Simulation summary

Q: What does r2SCAN give for a (111) slab of Mn3Pd (Pm-3n)?
A: The surface energy is 1.6 J/m².

Task: estimate the r2SCAN+D4 result for a (001) slab of WMoS8 (P-1).
Answer: surface energy 0.1 J/m²

Q: What does r2SCAN give for a (100) slab of TiRh4Al3 (P4/mmm)?
A: The surface energy is 1.8 J/m².

Q: What does r2SCAN give for a (310) slab of rutile iron dioxide?
A: The surface energy is 0.6 J/m².

Q: What does r2SCAN give for a (312) slab of Mn2GaGe (I4/mmm)?
A: The surface energy is 1.0 J/m².

Task: estimate the r2SCAN result for a (100) slab of Fe4CoRh3 (Im-3m).
Answer: surface energy 2.4 J/m²

Task: estimate the r2SCAN+rVV10 result for a (103) slab of CuMgCdInSe4 (I-4).
Answer: surface energy 0.7 J/m²

Q: What does r2SCAN give for a (131) slab of Mn2Ir (Cmcm)?
A: The surface energy is 2.0 J/m².

Q: What does r2SCAN give for the (001) surface of Cd3InCr8AsSe3S12 (Pm) (remark: may be polar)?
A: The surface energy is 0.8 J/m².

Q: What does r2SCAN give for the (301) surface of NbFe4Si2 (P42/mnm)?
A: The surface energy is 2.1 J/m².

Task: estimate the r2SCAN result for a (111) slab of TiP2Se6 (Fdd2).
Answer: surface energy 0.2 J/m²

Q: What does PBEsol give for a (221) slab of Ti2VGa (Cmcm)?
A: The surface energy is 2.1 J/m².

Q: What does r2SCAN+rVV10 give for the (210) surface of KBiTc2O6 (Pmn21) (remark: perhaps lowered by a distortion)?
A: The surface energy is 1.3 J/m².

Task: estimate the r2SCAN result for the (211) surface of NbWMn2 (Fm-3m) (no spin).
Answer: surface energy 3.1 J/m²

Q: What does r2SCAN give for the (010) surface of KFeS2 (C2/c)?
A: The surface energy is 0.1 J/m².

Task: estimate the r2SCAN+rVV10 result for a (112) slab of Be2SiC2 (P-4m2).
Answer: surface energy 2.2 J/m²